{"compound": "Cd₃Hg₃S₂Se₄", "space_group": "No. 164", "method": "PET-OMat-S (machine-learned potential)", "lowest zone-center optical phonon frequency (negative if imaginary) [cm^-1]": -72.84}
{"compound": "PbMnF₆", "space_group": "No. 148", "method": "r2SCAN", "lowest zone-center optical phonon frequency (negative if imaginary) [cm^-1]": 85.24}
{"compound": "α-Cr₂Zr", "method": "PBEsol", "lowest zone-center optical phonon frequency (negative if imaginary) [cm^-1]": 189.4}
{"compound": "ordered ZrTe₀.₇₅Se₀.₂₅", "space_group": "No. 5", "method": "SG4", "lowest zone-center optical phonon frequency (negative if imaginary) [cm^-1]": 93.04}
{"compound": "GaAl₂N₃", "space_group": "No. 119", "system": "at a pressure of 1.5 GPa", "method": "PBEsol", "lowest zone-center optical phonon frequency (negative if imaginary) [cm^-1]": 210.8, "κl,avg (300 K) [W m-1 K-1]": 124.1, "basal-plane (⊥ c) lattice thermal conductivity at room temperature [W m-1 K-1]": 148.7, "mean phonon thermal conductivity κph at room temperature, excluding phonon-isotope scattering [W m-1 K-1]": 130.0}
{"compound": "Mg₂Mn₅STe₆", "space_group": "No. 160", "method": "PET-OMat-S (machine-learned potential)", "remark": "not the ground state", "lowest zone-center optical phonon frequency (negative if imaginary) [cm^-1]": 17.37}
{"compound": "LaRhSi", "space_group": "No. 129", "method": "PET-OMat-S (machine-learned potential)", "lowest zone-center optical phonon frequency (negative if imaginary) [cm^-1]": 92.79}
{"compound": "BeHgZnSe3", "space_group": "Imm2", "method": "r2SCAN", "lowest zone-center optical phonon frequency (negative if imaginary) [cm^-1]": 27.70, "κl,avg (300 K) [W m-1 K-1]": 2.021, "mean phonon thermal conductivity κph at room temperature, excluding phonon-isotope scattering [W m-1 K-1]": 2.061}
{"compound": "SrZnO₂", "space_group": "No. 62", "method": "r2SCAN+D3(BJ)-ATM", "lowest zone-center optical phonon frequency (negative if imaginary) [cm^-1]": 41.56, "average high-frequency dielectric constant": 3.882, "orientationally averaged refractive index in the long-wavelength limit": 1.970}
{"compound": "ordered MgS₀.₂₅Se₀.₇₅", "space_group": "No. 160", "method": "r2SCAN", "lowest zone-center optical phonon frequency (negative if imaginary) [cm^-1]": 44.68}
{"compound": "Ga₃PAsSb", "space_group": "No. 44", "method": "PBEsol", "lowest zone-center optical phonon frequency (negative if imaginary) [cm^-1]": 56.72}
{"compound": "BiTiO₃", "space_group": "No. 167", "method": "r2SCAN", "lowest zone-center optical phonon frequency (negative if imaginary) [cm^-1]": 57.14}
{"compound": "Hf₃ZrCN₃", "space_group": "No. 221", "method": "PBEsol", "lowest zone-center optical phonon frequency (negative if imaginary) [cm^-1]": 152.5}
{"compound": "ZrTiSi", "space_group": "No. 139", "system": "(001) in-plane biaxial strain of -1.2%", "method": "PET-OMat-S (machine-learned potential)", "lowest zone-center optical phonon frequency (negative if imaginary) [cm^-1]": 140.0}
{"compound": "VWGe", "space_group": "No. 189", "method": "PET-OMAD-S (machine-learned potential)", "lowest zone-center optical phonon frequency (negative if imaginary) [cm^-1]": 70.53}
{"compound": "Ag2ZnIn", "space_group": "Cmmm", "method": "HSE06", "lowest zone-center optical phonon frequency (negative if imaginary) [cm^-1]": 41.34}
{"compound": "SrLaAgSe₃", "space_group": "No. 63", "method": "PBEsol", "lowest zone-center optical phonon frequency (negative if imaginary) [cm^-1]": 37.32}
{"compound": "BiPTe₂I₂", "space_group": "No. 6", "method": "rVV10", "lowest zone-center optical phonon frequency (negative if imaginary) [cm^-1]": 42.68}
{"compound": "CsRb₂TaSe₄", "space_group": "No. 121", "method": "PBEsol", "lowest zone-center optical phonon frequency (negative if imaginary) [cm^-1]": 32.34, "average high-frequency dielectric constant": 4.119, "orientationally averaged refractive index in the long-wavelength limit": 2.030, "optical birefringence (extraordinary minus ordinary)": 0.033}
{"compound": "CaMgGa₃", "space_group": "No. 119", "method": "PBEsol", "lowest zone-center optical phonon frequency (negative if imaginary) [cm^-1]": 88.90, "basal-plane resistivity due to electron-phonon scattering at room temperature [micro-ohm cm]": 13.03, "phonon-limited resistivity along the c axis at room temperature [micro-ohm cm]": 23.82, "λep": 0.299, "electron mean free path at room temperature [nm]": 13.35}
{"compound": "Ti2Co", "space_group": "I4/mmm", "system": "at 4 GPa", "method": "PET-OMat-S (machine-learned potential)", "lowest zone-center optical phonon frequency (negative if imaginary) [cm^-1]": 190.0}
{"compound": "Zn₃S₂Te", "space_group": "No. 119", "method": "LDA", "lowest zone-center optical phonon frequency (negative if imaginary) [cm^-1]": 54.43}
{"compound": "Fe₂GaV", "space_group": "No. 225", "system": "(001) in-plane biaxial strain of -1.5%", "method": "PBEsol", "lowest zone-center optical phonon frequency (negative if imaginary) [cm^-1]": 211.5}
{"compound": "ScSbS", "space_group": "No. 129", "method": "PBEsol", "lowest zone-center optical phonon frequency (negative if imaginary) [cm^-1]": 48.81, "basal-plane resistivity due to electron-phonon scattering at room temperature [micro-ohm cm]": 8.786, "phonon-limited resistivity along the c axis at room temperature [micro-ohm cm]": 200.6, "λep": 0.333, "electron mean free path at room temperature [nm]": 12.82}
{"compound": "CaYCuAl", "space_group": "No. 216", "system": "in the unit cell of CaYCuGa", "method": "r2SCAN", "lowest zone-center optical phonon frequency (negative if imaginary) [cm^-1]": 77.58}
{"compound": "GaAl₃P₂As₂", "space_group": "No. 38", "method": "PBEsol", "lowest zone-center optical phonon frequency (negative if imaginary) [cm^-1]": 72.57, "κl,avg (300 K) [W m-1 K-1]": 34.83, "mean phonon thermal conductivity κph at room temperature, excluding phonon-isotope scattering [W m-1 K-1]": 35.38}
{"compound": "Mg3CuNi2In3", "space_group": "P-62m", "method": "MACE-MPA-0 (machine-learned potential)", "lowest zone-center optical phonon frequency (negative if imaginary) [cm^-1]": 67.91}
{"compound": "NiCuAg₃", "space_group": "No. 8", "method": "EAM (force field)", "lowest zone-center optical phonon frequency (negative if imaginary) [cm^-1]": 101.4}
{"compound": "GaAlB2P4", "space_group": "Amm2", "system": "-3% biaxial strain in the (001) plane", "method": "PBEsol+D3(BJ)", "lowest zone-center optical phonon frequency (negative if imaginary) [cm^-1]": 82.52}
{"compound": "CuIn", "space_group": "No. 194", "system": "uniaxial [11̄00] strain of +1.5%", "method": "PBEsol", "lowest zone-center optical phonon frequency (negative if imaginary) [cm^-1]": 106.0}
{"compound": "CdAg₅", "space_group": "No. 216", "method": "PBEsol", "lowest zone-center optical phonon frequency (negative if imaginary) [cm^-1]": -49.39}
{"compound": "BaSnF₆", "space_group": "No. 225", "system": "(001) in-plane biaxial strain of -0.8%", "method": "HSE06", "lowest zone-center optical phonon frequency (negative if imaginary) [cm^-1]": -33.94}